crystal	case	theory	remark	energy relative to 0.5 perovskite SrTiO3 + 0.5 perovskite SrHfO3 [meV per formula unit]
superlattice of alternating (110) layers of perovskite SrTiO₃ and SrHfO₃	alternating 1 and 1 cation planes, zero stress	HSE06 on r2SCAN+rVV10 geometries	not checked against measurements	76.3